DFT results

At the r2SCAN+rVV10 level, VZn8 (#139) shows a volume of 13.9 Å^3/atom.